Computed values

At the LAK on r2SCAN geometries level, a Zn atom (bonded to 4 O; 3.40 Å from the defect) at an O vacancy holding one H (charge -1; as H on metal; the missing O was bonded to 1 In and 3 Zn; nearest metals Zn at 1.7 Å, In at 2.0 Å, Zn at 2.3 Å, Zn at 3.1 Å and Zn at 3.2 Å) in amorphous InGaZnO4 of low density (4.75 g/cm³) (remark: such values missed their lab check; a learned potential made the glass; it may ionize in a larger cell; metals trap two of the electrons, and in HSE06 such forms are almost never as stable as charge +1) shows a quadrupole coupling C_Q of ⁶⁷Zn of -20.8 MHz.